Sn impurity in strained Si(001) under Cl (ε = +3%, Δμ_Cl = −0.1 eV) by VASP (PBE) -> surface energy σ 0.425 J/m^2, chemical potential Δμ at clearing -0.901 eV, distance to the nearest phase transition 0.78 eV, segregation energy E_seg -0.106 eV